First-principles data

r²SCAN gives an O atom (bonded to 1 In and 2 Ga at 1.85 to 2.09 Å) in non-crystalline InGaZnO4 formed by cooling at 270 kelvin per picosecond (quenched sample no. 6, free of defects) (remark: such values missed their lab check; a learned potential made the glass) a quadrupole coupling C_Q of ¹⁷O of 6.08 MHz and a field-gradient asymmetry η of 0.47.